First-principles data

MACE-MPA-0 (machine-learned potential) gives the (010) surface of AgGe2As3 (Cc) (6.1 Å film) a surface energy σ of 0.4 J/m2.
HSE06+D3(BJ) predicts that an atomically thin sheet of Ta2CrS6 (C2/m, No. 12) (2 layers) has a WF of 5.3 eV.
r²SCAN+SOC predicts that the BaGeP2(1 1 0) surface (I-42d, No. 122) (5.1 Å film) has a VBM depth below vacuum of 4.3 eV.
LDA gives Na_Si in Mg2SiO4 (Cmc2_1, No. 36) (1 in 6) a total magnetic moment per cell of 3 μB and a maximum site-projected spin moment of 0.451 μB.
r²SCAN predicts that LaRuSi2 (P2_1/m, No. 11) has a V/N of 19 Å³/atom.
MVS predicts that beta-As2Te3 (R-3m, No. 166) has a direction-averaged hole mass mh (harmonic mean) of 0.149 m_0. Measurements on As2Te3 (monoclinic, P21/c) find a hole mass of 0.5 m_e (density-of-states).
r²SCAN predicts that an atomically thin sheet of P2S3 (Pmn2_1, No. 31) (3 layers) has an electron affinity χ of 3.6 eV.
HSE gives CrW5Pt2 (P-4m2, No. 115) (remark: doubtful: it includes the strain energy of another functional's geometry) an excess enthalpy over a mechanical mixture of Pm-3n Cr3Pt and Pm-3n W3Pt of -113.6 meV atom⁻¹.
OFR2 gives TiTa2Nb2C4 (Cm) (remark: doubtful: it includes the strain energy of another functional's geometry) an enthalpy of formation of -0.8 eV/atom.
r²SCAN predicts that Zn_Pt in tetragonal Pt2Si (6.25% Zn) has a cell parameter a of 3.933 Å, a c-axis lattice parameter of 6.005 Å, an average bond length at the dopant site (10 nearest neighbors) of 2.696 Å and a relative change in volume per atom of 0.225 %.
GGA-PBEsol predicts that the In2VO5(0 0 1) surface (Cmcm, No. 63) (5.1 Å film) has a density of states N(E) averaged over approximately EF ± 0.2 eV of 0.361 states/eV per atom, a spin polarization near EF of 61.44 % and a maximum site-projected spin moment of 0.370 μB.
GGA-PBEsol gives the V5Ir(0 1 0) surface (Cmmm, No. 65) (6.2 Å film) a density of states N(E) averaged over approximately EF ± 0.2 eV of 1.449 states/eV per atom.